Calculated properties

According to r2SCAN+D4, HfNb₉C₂P₇SBr in R3m has a calculated band-gap energy of 0.00 eV. At the r2SCAN+rVV10 level, the RbCoSe₂ (010) surface in C2/c shows a specific surface energy of 0.20 J m-2. According to r2SCAN, TlMg₄Te₃₀O₆₅ in R3 (no spin) has a D_calc of 5.82 g/cm^3 and an atomization energy per atom of 3.84 eV/atom. According to r2SCAN, Ta₅Ge₃B in P6₃/mcm has a bulk modulus B of 218 GPa. According to the study of a defect (r2SCAN, against HSE06's band edges, with one trapped carrier's self-interaction removed), a selenium substitutional on bromine (Se_Br) in Li₄MgCd₂ZnTe₄Br₄ in Pmc2₁ has a defect formation enthalpy at mid-gap E_F under the growth conditions most favourable to the defect of -0.20 eV. At the r2SCAN level, Sc6V21C26 in Fm-3m shows a bulk modulus B of 271 GPa. According to r2SCAN, with faces that PET-OMat relaxed and DFT didn't, LaUSe₂ in R-3m has a nanoparticle formation energy at a size of 5 nm, from slabs relaxed only with a machine-learned interatomic potential of -1.712 eV/atom. According to a learned potential, on a structure that the potential relaxed and DFT didn't, Hf₃Os₄Sn in P4/mmm has a V_MLIP (MLIP-relaxed geometry, not DFT-relaxed) of 16.82 Å^3/atom, a MLIP formation energy (MLIP-relaxed structure, no DFT relaxation) of -0.530 eV/atom and an energy relative to competing phases from a machine-learning potential, on a geometry optimized with the potential but not with DFT of 14 meV per atom. According to HSE06, ZnO in P3m1 has a calculated band-gap energy of 2.42 eV. In the lab, ZnO (wurtzite, P63mc) shows a band gap of 3.2 eV. At the r2SCAN level, Zr₃AlC₂ MAX phase in P6₃/mmc shows an elongation of the equilibrium crystal habit of 1.07, an equilibrium crystal shape (ECS) flatness of 1, an area fraction of the dominant facet family in the Wulff shape of 49 %, an average surface energy of the equilibrium crystal shape of 2.02 J m-2, a formation energy E_f of 5 nm NPs of -0.593 eV/atom and a sphericity of the Wulff shape of 0.93. According to SCAN, NaTaW₃O₁₂ in C2/c has an atomic volume of 16.0 Å^3/atom. At the the study of adsorption in HSE06+D4 (starting from r2SCAN's structures) level, the ScTa₂C₃ (001) surface in Immm shows a H adsorption energy (HSE06+D4) of -0.40 eV. At the a learned potential, on slabs that it relaxed and DFT didn't level, SrSiO3 in P-1 shows a ⟨γ⟩_Wulff (MLIP-relaxed slabs, not DFT-relaxed) of 1.04 J m-2, a surface area share of the dominant form in the equilibrium morphology (slabs relaxed by ML potential, not DFT) of 29 %, a flatness of the Wulff construction from slabs optimized with a machine-learned interatomic potential and not with DFT of 1.51, a Wulff shape elongation (MLIP-relaxed slabs, no DFT relaxation) of 1.05 and a Wulff shape sphericity (MLIP-relaxed slabs, no DFT relaxation) of 0.90. According to r2SCAN+rVV10, Li₄ZnGe₂Te₃S₄ in C2 has a total magnetic moment per atom of 0.00 μB per atom. At the HSE06 level, CrMnFeAl₃Si₃ in C2/m shows a calculated band-gap energy of 1.46 eV. At the r2SCAN level, KNiO in Fmmm shows a bulk modulus B of 34 GPa. At the r2SCAN level, C15 YCo₂ shows a D_calc of 7.44 g/cm^3, an energy above the convex hull of competing phases of 51 meV per atom, an atomization energy per atom of 4.61 eV/atom and a DOS at the Fermi level of 1.05 per eV per atom. According to r2SCAN+rVV10, AuSbF₆ in P-1 has an E_f of -1.98 eV/atom. At the r2SCAN level, a helium interstitial (Heᵢ) in tetragonal scheelite BiVO₄ shows a binding energy of an extra helium atom to the host lattice of -1.08 eV, a ΔV_rel(He_i) of 4.9 Å^3 and a total magnetic moment of the cell with one extra He atom relative to the pristine cell of 0.00 μ_B. According to r2SCAN+rVV10, Co₂₀TaSe₄₂ in R-3 has a calculated band-gap energy of 0.00 eV. According to r2SCAN, a neutral nitrogen vacancy (V_N) in ordered In₀.₈Al₀.₂N in I-4 (N-rich) has an E_form of 0.70 eV. According to r2SCAN, Li2Ni3O6 in C2/m has an atomic volume of 9.0 Å^3/atom. At the the study of a defect (r2SCAN+rVV10, against HSE06's band edges) level, a hydrogen interstitial (Hᵢ) in BiSnI₅ in C2/m shows a defect formation enthalpy at mid-gap E_F under the growth conditions most favourable to the defect of 1.87 eV and an E_f(H_i⁺, E_F = E_VBM) of 0.75 eV. According to r2SCAN+rVV10, the Cd₆Si₂As₅Cl₅ (001) surface in C2 has an IP of 6.70 eV.